When the gas-phase dissociation NbCl4(NEtMe) → NbCl4 + NEtMe is calculated with B2GP-PLYP-D3(BJ)//ωB97X-D3(BJ) (remark: not checked against measurements), the bond dissociation energy at 0 K is 2.77 eV.

We ran CCSD(T)//ωB97X-D3(BJ) on the gas-phase dissociation GeCl2(SMe2) → GeCl2 + Me2S (remark: not checked against measurements) and found that its bond dissociation energy at 0 K is 0.78 eV.

When the gas-phase dissociation Ti(OMe)3(OSiMe3) → Ti(OMe)3 + OSiMe3 is calculated with B2GP-PLYP-D3(BJ)//ωB97X-D3(BJ) (remark: not checked against measurements), the bond dissociation energy at 0 K is 5.03 eV.

We ran ωB97M-V//ωB97X-D3(BJ) on the gas-phase dissociation Cu(MeCp)2 → Cu(MeCp) + MeCp (remark: not checked against measurements) and found that its bond dissociation energy at 0 K is 1.97 eV.

When gas-phase removal of the pyridine ligand from YCl<sub>3</sub>(py) to give bare YCl<sub>3</sub> (py: pyridine) is calculated with B2GP-PLYP-D3(BJ)//ωB97X-D3(BJ) (remark: not checked against measurements), the bond dissociation energy at 0 K is 1.75 eV.

When the gas-phase dissociation CrCp(CO)(NO) → Cr(CO)(NO) + Cp is calculated with r2SCAN-D4//ωB97X-D3(BJ) (remark: not checked against measurements), the bond dissociation energy at 0 K is 3.84 eV.

We ran CCSD(T)//ωB97X-D3(BJ) on the gas-phase dissociation Fe(C4H6)(CO) → Fe(CO) + 1,3-C4H6 (ligand: butadiene) (remark: not checked against measurements; some of this molecule's thresholds have a large triples correction; a ground state's spin is unsure) and found that its bond dissociation energy at 0 K is 2.62 eV.

We ran CCSD(T)//ωB97X-D3(BJ) on the gas-phase dissociation GaBr3(NCMe) → GaBr3 + MeCN (NCMe: acetonitrile) (remark: not checked against measurements) and found that its bond dissociation energy at 0 K is 0.85 eV.

When the gas-phase dissociation Fe(dmbd) → Fe + dmbd (dmbd: 2,3-dimethylbutadiene) is calculated with CCSD(T)//ωB97X-D3(BJ) (remark: not checked against measurements), the bond dissociation energy at 0 K is 0.91 eV.

We ran B2GP-PLYP-D3(BJ)//ωB97X-D3(BJ) on the gas-phase dissociation Se(OH)(OtBu) → Se(OH) + OtBu (remark: not checked against measurements) and found that its bond dissociation energy at 0 K is 2.53 eV.

When gas-phase removal of the pyridine ligand from MoCl<sub>5</sub>(py) to give bare MoCl<sub>5</sub> (py: pyridine) is calculated with PBE0-D3(BJ)//ωB97X-D3(BJ) (remark: not checked against measurements), the bond dissociation energy at 0 K is 1.12 eV.

We ran CCSD(T)//ωB97X-D3(BJ) on the reaction Fe(CO)<sub>3</sub>(PH<sub>3</sub>)(g) → Fe(CO)<sub>2</sub>(PH<sub>3</sub>)(g) + CO(g) (remark: not checked against measurements; some of this molecule's thresholds have a large triples correction; a ground state's spin is unsure; spin-contaminated) and found that its bond dissociation energy at 0 K is 1.65 eV.

We ran B2GP-PLYP-D3(BJ)//ωB97X-D3(BJ) on the gas-phase dissociation AsMe2(NHtBu) → AsMe2 + NHtBu (remark: not checked against measurements) and found that its bond dissociation energy at 0 K is 2.72 eV.

When the gas-phase dissociation HNsBu2 → CH3CH2CH(CH3)NHC(CH3)CH2CH3 + H (parent molecule: di-sec-butylamine) is calculated with CCSD(T)//ωB97X-D3(BJ) (remark: not checked against measurements), the bond dissociation energy at 0 K is 3.85 eV.

We ran CCSD(T)//ωB97X-D3(BJ) on the gas-phase dissociation ZnMe2(OMe2) → ZnMe(OMe2) + CH3 (remark: not checked against measurements) and found that its bond dissociation energy at 0 K is 3.27 eV.

When the gas-phase dissociation Sn(iPr)(NMe2) → Sn(iPr) + NMe2 is calculated with CCSD(T)//ωB97X-D3(BJ) (remark: not checked against measurements), the bond dissociation energy at 0 K is 2.84 eV.

When the gas-phase dissociation CoH(cod) → CoH + cod (cod: 1,5-cyclooctadiene) is calculated with PBE0-D3(BJ)//ωB97X-D3(BJ) (remark: not checked against measurements; a ground state's spin is unsure), the bond dissociation energy at 0 K is 1.69 eV.

When the gas-phase dissociation GeF(hmds) → Ge(hmds) + F (hmds: bis(trimethylsilyl)amido) is calculated with ωB97M-V//ωB97X-D3(BJ) (remark: not checked against measurements), the bond dissociation energy at 0 K is 5.58 eV.

We ran ωB97M-V//ωB97X-D3(BJ) on the gas-phase dissociation GaCl2(iPr-amd) → GaCl(iPr-amd) + Cl (iPr-amd: N,N'-diisopropylacetamidinato) (remark: not checked against measurements) and found that its bond dissociation energy at 0 K is 4.56 eV.

When the gas-phase dissociation AsMe2(NEtMe) → AsMe2 + NEtMe is calculated with r2SCAN-D4//ωB97X-D3(BJ) (remark: not checked against measurements), the bond dissociation energy at 0 K is 2.12 eV.

We ran CCSD(T)//ωB97X-D3(BJ) on the gas-phase dissociation SiMe2F(NHSiMe3) → SiMe2F + NHSiMe3 (remark: not checked against measurements) and found that its bond dissociation energy at 0 K is 5.21 eV.

When the gas-phase dissociation PdCpH → PdCp + H is calculated with r2SCAN-D4//ωB97X-D3(BJ) (remark: not checked against measurements; a structure keeps a stray imaginary mode), the bond dissociation energy at 0 K is 2.63 eV.

We ran CCSD(T)//ωB97X-D3(BJ) on the vapor-phase elimination of atomic H from SbH<sub>2</sub>(NiPr<sub>2</sub>) to give SbH(NiPr<sub>2</sub>) (remark: not checked against measurements) and found that its bond dissociation energy at 0 K is 2.59 eV.

When the gas-phase dissociation SbMe2(tBu) → SbMe(tBu) + CH3 is calculated with ωB97M-V//ωB97X-D3(BJ) (remark: not checked against measurements), the bond dissociation energy at 0 K is 2.53 eV.